Computed values

ordered Hf0.5Zr0.5TaV2Ge2 in #107 by WC (remark: doubtful: it includes the strain energy of another functional's geometry) => enthalpy of mixing ΔH_mix from the P4mm end members HfTaV2Ge2 and ZrTaV2Ge2 0.057 meV/atom